First-principles data

Na3ClBr2 (space group P-3m1) was studied in WC, where its reciprocal of the direction-averaged inverse hole effective mass equals 1.127 m_e.